Computed values

[r2SCAN+rVV10 with HSE06 band edges] Pm-3m FeCo(110) on C2/m Y2Si2O7(110) (remark: this method failed a lab check: a barrier's change between two metals on one substrate): n-type SBH = 2.31 eV, p-type SBH = 4.30 eV
[r2SCAN+rVV10] P42/mnm TiO2(110) on I41/amd ZrSiO4(100): ideal work of separation (W_sep) = 0.74 J/m^2, minimum atom–atom distance between film and substrate = 2.11 Å, interfacial dipole = 0.40 eV
[r²SCAN] Ru2B3 on AlN(0001): interfacial energy σ = 1.86 J/m^2
[r2SCAN+rVV10] Pnma SrY2O4(001) on P41212 SiO2(100): minimum atom–atom distance between film and substrate = 1.59 Å
[HSE06] Bi in place of Si at the interface of PtSi(110) on Si(111), 1.3×10¹⁴ per cm² (remark: an idealized interface; the same calculation in r2SCAN failed its lab check): electron barrier height = 0.51 eV, p-type SBH = 0.64 eV
[r²SCAN] film of YIr₂ on CdTe(110): interfacial energy σ = 0.25 J/m^2
[r2SCAN+rVV10 with HSE06 band edges] Fm-3m TbAs(100) on P21/m ZrS3(001) (remark: this method failed a lab check: a barrier's change between two metals on one substrate; 4f levels left out): n-type SBH = 0.10 eV, p-type SBH = 1.87 eV
[r2SCAN+rVV10 with HSE06 band edges] hexagonal Ti₂AlC(0001) on top of orthorhombic Si₂N₂O(110) (remark: this method failed a lab check: a barrier's change between two metals on one substrate): n-type SBH = 2.81 eV, p-type SBH = 3.84 eV
[r2SCAN+rVV10 with HSE06 band edges] rhombohedral LiNbO₃(112̄0)/tetragonal MgF₂(100) interface: valence band discontinuity ΔE_v (positive if higher in LiNbO₃) = 2.01 eV, conduction band discontinuity ΔE_c (positive if higher in LiNbO₃) = -2.59 eV
[r2SCAN+rVV10] cubic Ca₃SnO(100)/tetragonal Ba₂SnO₄(001): ideal work of separation (W_sep) = 0.91 J/m^2, minimum atom–atom distance between film and substrate = 2.26 Å, interfacial dipole = 1.46 eV
[r²SCAN] crystalline Pt deposited on a-HfSiO₄, with 7 O/nm² at the interface (remark: a learned potential made the glass; this method failed its lab check): effective workfunction Φ_eff = 6.941 eV
[r2SCAN+rVV10 with HSE06 band edges] Pnma YCuS2(100) on F-43m AlSb(100): valence band discontinuity ΔE_v (positive if higher in YCuS₂) = -1.02 eV, conduction band discontinuity ΔE_c (positive if higher in YCuS₂) = 0.08 eV